Simulation summary

Crystal	Space group	Case	Theory	Result
Ba2AgSb (barium silver antimonide)	Fm-3m, #225	(110) surface plane, t_film = 5.8 Å	PET-OMAD-S (machine-learned potential)	E_surf 0.41 J m⁻²
SnBiSbTe4	R3m	Zr substituting for Bi, 1 in 4	rev-vdW-DF2	lattice parameter a 4.403 Å; lattice parameter c 41.47 Å; average of the 6 shortest interatomic distances from the doping site 2.956 Å; ΔV/V (per-atom volumes) -0.554 %